DFT results

GaAl4BP6 in Cm by HSE06 -> volume per atom 18.8 Å3/atom
Cu2HgGeS4 in Fmm2 by HSE06 -> a 7.806 Å, b-axis length 7.816 Å, unit cell dimension c 10.60 Å, ρ 5.430 g/cm3, mean distance to the closest neighbouring atom 2.302 Å, average distance d_avg from Cu to the 4 nearest atoms 2.330 Å; vs experimental value: Cu2HgGeS4 (stannite, I-42m): density = 5.53 g/cm³ (300 K, X-ray)
Nb2W2S5Se3 in Pm, As substituting for S (site 2 of 5), 1 in 10 by rev-vdW-DF2 -> near-Fermi-level density of states (DOS, window half-width ≈ 0.4 eV) 0.529 states/eV per atom
CsLi2BiBr6 in R-3 by PBEsol -> reciprocal of the direction-averaged inverse hole effective mass 1.888 m₀, shear modulus (VRH average) 6.21 GPa, Hill-averaged Young's modulus 15.97 GPa, second-order elastic constant C11 25.87 GPa, second-order elastic constant C12 8.42 GPa
Ba2SrAu in P4/mmm, La substituting for Ba, 1 in 16 by HSE06 -> substitution energy 0.15 eV
Nb2Te3 in P2_1/m, (010) face, 3.6 Å film by HSE12s (remark: doubtful: this k-mesh is coarse for a metal) -> electron affinity χ 4.50 eV
Hf4Zr4CN in C2/m by r²SCAN -> computed bandgap 0.00 eV
Nb3AgHg in Fmm2 by BEEF-vdW -> volume per atom 19.0 Å3/atom
MgYPd in P-62m, (10-10) face, 12.8 Å film by HSE06 -> work function φ 3.03 eV
Y6Ru5Ag in Immm, (001) face, 21.5 Å film by HSE06 -> computed bandgap 0.00 eV
Rh5Pt3 in P4/mmm, (110) surface, 7.7 Å film by HSE06 (remark: doubtful: it includes the strain energy of another functional's geometry) -> E_surf 2.42 J m-2
PdAgCu4Sn2 in Pm, neutral Pd-on-Ag antisite defect, 32-atom cell, from the pure elements by PBEsol -> defect formation enthalpy ΔH_f -0.87 eV
NiAu2Zn in P4/mmm, neutral Au-on-Zn antisite, 32-atom cell by HSE06 -> near-Fermi-level density of states (DOS, window half-width ≈ 0.4 eV) 0.262 states/eV per atom
Ga6NP3As2 in Pm, substitutional Hg impurity at the Ga site (site 5 of 6), 1 in 12 by LDA (remark: doubtful: it includes the strain energy of another functional's geometry) -> substitution energy 1.21 eV
Ba2MgAu4Si3 in P-4m2, substitutional Al impurity at the Si site (4-fold site), 1 in 12 by rev-vdW-DF2 (remark: doubtful: it includes the strain energy of another functional's geometry) -> substitution energy -0.49 eV
Ba2AuIn4Ge3 in P-4m2 by HSE06 -> near-Fermi-level density of states (DOS, window half-width ≈ 0.4 eV) 0.315 states/eV per atom
Zr2CoGe2 in C2/m by LDA -> near-Fermi-level density of states (DOS, window half-width ≈ 0.4 eV) 0.699 states/eV per atom
Ta4In in C2/m by OFR2 -> near-Fermi-level density of states (DOS, window half-width ≈ 0.2 eV) 0.906 states/eV per atom
Sc2CrH6 in Fm-3m, neutral vacant H site, 36-atom cell by r²SCAN -> average outward displacement of the defect's nearest neighbors -0.009 Å, maximum host-atom displacement Δr_max 0.058 Å
Pd9AuSn2 in P4/mmm by r²SCAN -> a 4.012 Å, unit cell dimension c 11.82 Å
In5Sn2Bi4 in P2/m by HSE06 (remark: doubtful: it includes the strain energy of another functional's geometry) -> E_f 0.10 eV per atom
RuCuAl4 in P4/mmm, (101) face, 6.7 Å film by PBEsol -> work function φ 4.35 eV
HfSSe in C2/m, sheet, 1 layer by r²SCAN+D3(BJ) -> mean distance to the closest neighbouring atom 2.585 Å, geometric thickness (center to center of the outermost atoms) 3.199 Å, a 3.698 Å, b-axis length 6.396 Å
In2Si2O7 in C2/m, substitutional Li impurity at the In site, 1 in 6 by r²SCAN -> a 6.592 Å, b-axis length 8.692 Å, unit cell dimension c 4.736 Å, mean dopant-site bond length (CN = 6) 2.236 Å, lattice volume change on a per-atom basis 0.302 %
Na2LiMoO3F3 in R3 by HSE06 (remark: doubtful: the cell and its end members may not have kept one structure) -> ΔE_mix vs. R3 Na3MoO3F3 and R3 Li3MoO3F3 6.908 meV atom⁻¹
SrPd2P4 in I4/mmm by vdW-DF-C09 -> volume per atom 19.4 Å3/atom
Ba11Sr3 in C2/m by OFR2 -> near-Fermi-level density of states (DOS, window half-width ≈ 0.4 eV) 1.830 states/eV per atom
YAuSi in P31m by HSE03 -> near-Fermi-level density of states (DOS, window half-width ≈ 0.4 eV) 0.155 states/eV per atom
Hf3Fe2In in P4/mmm by PBEsol -> E_f -0.29 eV per atom
VP4 in C2/m, (001) surface, 14.6 Å film by PBEsol -> work function φ 5.17 eV
Ba2SrMg in P4/mmm, (110) face, 18.3 Å film by MS0 (remark: doubtful: it includes the strain energy of another functional's geometry) -> E_surf 0.36 J m-2
Co2PtNi3 in Amm2, (010) face, 7.7 Å film by HSE06 (remark: doubtful: the run may have ended in a false, metastable or unconverged electronic or spin state) -> magnetization M 1.19 μB/atom